DFT results

## Ga7AlAs8 (#216), Si interstitial defect, an ordered alloy
HSE06 results
remark: a further charge may be stable; a lower state may be missing; this method missed its lab check
lowest thermodynamically stable charge state: 0.00 e

## TiSi (#62), vacancies created by randomly removing Si atoms, 6.2 per 100 lattice sites, or 12% of the Si sites, begun with parallel moments
PBEsol results
remark: relaxed without spin
site-averaged absolute magnetic moment: 0.00 μ_B
max. abs. site magnetic moment: 0.11 μ_B